Q: What does LDA give for tetragonal HfO2 in P42/nmc with Zr on 50% of cation sites, dopants filling adjacent cation planes in sequence, normal to b of the polar phase (Hf16Zr16O64 supercell, cell shape and volume relaxed to zero stress) (remark: the same calculation in r2SCAN+rVV10 missed its lab check; functionals disagree widely)?
A: The mean static permittivity (at fixed strain) is 46.6, the lowest principal static permittivity (at fixed strain) is 19.1, the middle principal static permittivity (at fixed strain) is 59.3 and the highest principal static permittivity (at fixed strain) is 61.2.

Task: estimate the r²SCAN result for an H atom (of a hydroxyl; nearest O at 0.971 and 2.29 Å; its O has In at 2.23 Å (which has 6 O), In at 2.35 Å (6 O), In at 2.41 Å (6 O)) at interstitial H (charge +1; as a hydroxyl; nearest metals In at 2.5 Å, In at 2.6 Å, In at 2.6 Å, In at 2.9 Å and In at 3.1 Å) in amorphous multicomponent oxide with In, Ga and Zn cations in a mole ratio of 10:1:1 (remark: such values missed their lab check, which had only other elements; a learned potential made the glass).
Answer: quadrupole coupling C_Q of ²H 0.282 MHz and field-gradient asymmetry η 0.04

Q: What does PBE0-D3(BJ)//ωB97X-D3(BJ) give for the gas-phase dissociative ionization e⁻ + MgHEt → MgEt⁺ + H + 2 e⁻ (remark: not checked against measurements)?
A: The thermochemical threshold energy at 0 K is 9.23 eV.

Q: What does HSE06-D3(BJ)//r²SCAN+rVV10 give for the reaction CoCp(CO)2 → C7H4CoO2* + H* (by C-H scission; CoCp(CO)2 = dicarbonyl(cyclopentadienyl)cobalt) on native copper oxide modeled as Cu2O(100) with 5.6 bridging OH nm⁻² (A = 1.43 nm² per cell) (remark: r2SCAN+rVV10 missed its lab check on barriers)?
A: The activation barrier (from the adsorbed state) is 1.39 eV and the transition-state energy (relative to the separated reactants) is 0.53 eV.

Task: estimate the PBEsol ΔSCF on r²SCAN geometries result for an N atom (bonded to 4 Ti at 1.94 to 2.32 Å and 1 La at 2.34 Å; bonded to the added La; in the electrode's outer plane) at La on Ti's site (0.5 Å outside the electrode's outer plane) in a stack of monoclinic HfO2(010) between TiN(001) electrodes with 3.7 more O per nm² (remark: atoms' shifts narrowly missed their lab check; one small model of the interface).
Answer: core-level N 1s binding energy (from the Fermi level, calibrated to one measured line) 396.33 eV, core-level N 1s binding-energy shift (relative to the mean line inside the electrode without the defect) -1.05 eV, initial-state part of the N 1s shift (relative to the mean line inside the electrode without the defect) -1.04 eV and final-state (screening) part of the N 1s shift (relative to the mean line inside the electrode without the defect) -0.01 eV

Q: What does PBEsol ΔSCF on r²SCAN+rVV10 geometries give for a C atom (in C6H16HfN2; bonded to 3 H and N; one of 2 alike) of the adsorbed product of the step O-H* + O-Hf(NEtMe)3* → (O)2Hf(NEtMe)2* + HNEtMe (earlier: Hf(NEtMe)4 binds at O-H and loses NEtMe as HNEtMe) on (101) surface of α-cristobalite SiO2 with a single-silanol density of 4.9 nm⁻² (areal coverage of 0.61 per square nanometer) (remark: not checked against measurements; the product may have lower forms)?
A: The core-level C 1s binding-energy shift (relative to C bonded to 3 H and N in gaseous Hf(NEtMe)4) is 0.47 eV.

Task: estimate the HSE06 (partly with r²SCAN force constants) + T-matrix and Boltzmann transport result for Li on the Ga site (Li_Ga) in beta-gallia (tetrahedrally coordinated Ga site, charge state -2, free-carrier scattering neglected, defect concentration 1 × 10²⁰ cm⁻³, directionally averaged) (remark: the same calculation in r2SCAN missed its lab check on dopants that give free carriers; the defect's scattering is probably a little low; the change in the bonds probably reaches beyond the atoms calculated).
Answer: lattice thermal conductivity at 300 K (with only the defect's force-constant change) 14.0 W/(m K)

Task: estimate the r²SCAN result for Ti on the Al site (Ti_Al) in cubic aluminium phosphide (net charge +1 e).
Answer: distance from Ti to P (the 4 nearest P) 2.39 Å and stretching force constant between Ti and P (the 4 nearest P) 8.1 eV/Å²

Task: estimate the r²SCAN+rVV10//rev-vdW-DF2 result for Cp adsorbed on Si-terminated IrSi(011) (axes b < a < c) (remark: the same calculation in rev-vdW-DF2 missed its lab check).
Answer: formation energy (against CH4(g) and H2(g)) 5.38 eV

Task: estimate the r²SCAN result for N on O's site next to interstitial H in HfSiO4 (I41/amd) (charge 0) (remark: such values missed their lab check).
Answer: initial-state Si 2p binding-energy shift from the perfect crystal (one atom 1.9 Å from the defect's centre) -0.27 eV, initial-state O 1s binding-energy shift from the perfect crystal (one atom 2.5 Å from the defect's centre) 0.02 eV, initial-state O 1s binding-energy shift from the perfect crystal (mean over 2 atoms 2.6 Å from the defect's centre, the 3rd highest in value of 3 sorts there) -0.11 eV, initial-state O 1s binding-energy shift from the perfect crystal (mean over 2 atoms 2.6 Å from the defect's centre, the 2nd highest in value of 3 sorts there) -0.03 eV, initial-state O 1s binding-energy shift from the perfect crystal (one atom 2.6 Å from the defect's centre, the highest in value of 3 sorts there) 0.15 eV and initial-state O 1s binding-energy shift from the perfect crystal (one atom 2.7 Å from the defect's centre) -0.10 eV

Task: estimate the PBEsol on rescaled r²SCAN geometries result for a free-standing [111] nanowire (d = 0.99 nm) of Nb (niobium metal) (#229) (longitudinal transport at 300 K, 12 atoms per period) (remark: not checked against measurements; the relaxation wasn't fully converged; functionals differ widely on its moments).
Answer: ballistic conductance (Fermi level shifted by -0.2 eV) 8.46 G₀, ballistic conductance (Fermi level shifted by -0.1 eV) 12.4 G₀, ballistic conductance (Fermi level shifted by +0.1 eV) 9.31 G₀ and ballistic conductance (Fermi level shifted by +0.2 eV) 10.7 G₀

Q: What does r²SCAN+rVV10 give for tetragonal P42/nmc HfO2 with Al substituting 6.25% of the cation sites and charge-compensating vacancies on 1.56% of the O sites (in-plane cell vectors of the polar phase's (001) plane scaled by +3% biaxial strain, own orientation of lowest energy, one special quasi-random Hf30Al2O63 cell) (remark: the tetragonal cell is distorted, and is tetragonal only on average)?
A: The mean Born effective charge of Al is 3.12 e, the mean Born effective charge of Hf is 5.07 e and the mean Born effective charge of O is -2.51 e.

Task: estimate the RPBE//rev-vdW-DF2 result for the surface reaction MoBr2* + H* ⟶ MoBr* + HBr* on the Mo(110) slab (remark: probably too high; only an estimate, as no saddle converged; the top lies below the separated reactants or products).
Answer: activation barrier from the separately adsorbed reactants 2.39 eV

Q: What does HSE06 ΔSCF on r²SCAN geometries give for an In atom (neighbours O at 2.01, 2.12, 2.17, 2.40 and 2.51 Å; nearest metal Zn at 3.13 Å; 2.28 Å from the defect) at an O vacancy (charge +2; the missing O was bonded to 1 In and 2 Zn; nearest metals In at 2.3 Å, Zn at 2.6 Å, Zn at 2.9 Å, Zn at 2.9 Å and Zn at 3.1 Å) in amorphous multicomponent oxide with In, Ga and Zn cations in a mole ratio of 1:3:6 (remark: not checked against measurements; a learned potential made the glass; without the cell's charged background, about 0.2 eV higher per unit of positive charge)?
A: The core-level In 3d binding-energy shift (relative to its element's mean in the defect-free film) is 0.79 eV.

Q: What does r²SCAN+rVV10 give for a surface Ru atom (bonded to O and 9 Ru, and to C of the adsorbate; 1.1 Å below the adsorbate-free surface's top heavy atom; one of 2 alike) beside intact adsorbed 3-hexyne on O-precovered Ru(0001) (0.25 ML, hcp sites, 2×2) (areal coverage of 0.99 per square nanometer)?
A: The bond length Ru-O is 2.04 Å, the shortest bond length Ru-Ru is 2.60 Å, the longest bond length Ru-Ru is 2.82 Å and the bond length Ru-C (to the adsorbate) is 2.06 Å.

Task: estimate the r²SCAN ΔSCF on r²SCAN+rVV10 geometries result for a C atom (bonded to 2 H, C and Zn, and to Hf of the surface) of intact adsorbed ZnEt2 on surface-hydroxylated m-HfO2(-111) (2.3 OH_t and 2.3 OH_br per nm²) (areal coverage of 0.76 per square nanometer) (remark: not checked against measurements).
Answer: core-level C 1s binding-energy shift (relative to C bonded to 2 H, C and Zn in gaseous ZnEt2) -0.78 eV, initial-state part of the C 1s shift (relative to C bonded to 2 H, C and Zn in gaseous ZnEt2) 0.60 eV and final-state (screening) part of the C 1s shift (relative to C bonded to 2 H, C and Zn in gaseous ZnEt2) -1.38 eV

Q: What does LAK on r²SCAN geometries give for an O atom (bonded to 3 Ga and 1 Zn; 3.82 Å from the defect) at interstitial H (charge +1; as a hydroxyl; nearest metals Ga at 2.4 Å, Zn at 2.8 Å, In at 2.8 Å, In at 3.4 Å and In at 3.5 Å) in amorphous multicomponent oxide with In, Ga and Zn cations in a mole ratio of 2:3:1 (remark: such values missed their lab check; a learned potential made the glass)?
A: The quadrupole coupling C_Q of ¹⁷O is -2.06 MHz.

Task: estimate the LDA on r²SCAN+rVV10 geometries result for a free-standing (0001) film of 6 cation layers cut from wurtzite (P63mc) AlN (2×2 cell, with 2 × (NH2⁻ added on the positive face and H⁺ added on the negative face) per 33 Å² cell) (remark: not checked against measurements; unsure, as the film's gap is nearly or fully closed in r2SCAN+rVV10; sensitive to the arrangement of H).
Answer: vacuum level at the polarization's positive face minus that at its negative face -3.18 eV

Task: estimate the r²SCAN result for a freestanding 1.78 nm thick membrane with (11-20) surface orientation, made of Os (osmium) (#194) (thickness 13 ML, temperature 300 K, current direction [0001], resolved by atomic-sphere weights) (remark: the relaxation wasn't fully converged; magnetic here, unlike the bulk, perhaps spuriously; functionals differ widely on its moments).
Answer: share of the ballistic conductance (layer 1 from the top) 10.8 %, share of the ballistic conductance (layer 2 from the top) 7.5 %, share of the ballistic conductance (layer 3 from the top) 7.3 %, share of the ballistic conductance (layer 4 from the top) 7.2 %, share of the ballistic conductance (layer 5 from the top) 7.0 % and share of the ballistic conductance (layer 6 from the top) 6.9 %

Task: estimate the B2GP-PLYP-D3(BJ)//ωB97X-D3(BJ) result for gaseous MoO2ClI (name: chloroiododioxomolybdenum) (remark: not checked against measurements; probably a little low, as the bonds to iodine come out too short).
Answer: vertical electron affinity 1.80 eV and anion vertical detachment energy 2.70 eV

Task: estimate the optB88-vdW//rev-vdW-DF2 result for the reaction AlH3I* → AlH2I* + H* on Cu(111) (remark: this method puts whole depositions too far uphill; a bond is so stretched that an adsorbate may be little more than its pieces).
Answer: reaction energy (each species adsorbed separately) -0.24 eV

Q: What does LAK on r²SCAN geometries give for an In atom (bonded to 6 O; 2.55 Å from the defect) at an O vacancy (charge +2; the missing O was bonded to 2 In and 1 Ga; nearest metals In at 2.4 Å, In at 2.5 Å, Ga at 3.0 Å, In at 3.2 Å and Ga at 3.4 Å) in amorphous InGaO_x (In/Ga = 3/1) (remark: such values missed their lab check, which had only other elements; a learned potential made the glass)?
A: The quadrupole coupling C_Q of ¹¹⁵In is 231 MHz.

Q: What does r²SCAN give for C (carbon) (#227) (uniaxial deformation normal to the (110) planes, Poisson effect suppressed) (remark: on a k-mesh that may miss the band edges)?
A: The calculated band gap (at 0% tensile strain) is 4.36 eV, the calculated band gap (at 1.2% tensile strain) is 4.16 eV, the calculated band gap (at 3% tensile strain) is 3.83 eV, the calculated band gap (at 6% tensile strain) is 3.16 eV, the calculated band gap (at 9% tensile strain) is 2.45 eV and the calculated band gap (at 12% tensile strain) is 1.88 eV.

Q: What does r²SCAN-D4//ωB97X-D3(BJ) give for the gas-phase reaction e + WF(OH) → OH⁺ + WF + 2e (remark: not checked against measurements; a ground state's spin is unsure)?
A: The thermochemical threshold energy at 0 K is 17.95 eV.